Computed values

Compound	Space group	Functional	Density of states at the Fermi level with spin-orbit coupling [per eV per atom]
UNSe	#129	r2SCAN meta-GGA	0.77